Q: What does r2SCAN+SOC give for BaAg2Ge2(100) surface [I4/mmm, #139] (thickness t = 4.6 Å)?
A: The density of states within about 0.2 eV of the Fermi level is 0.674 states/eV per atom.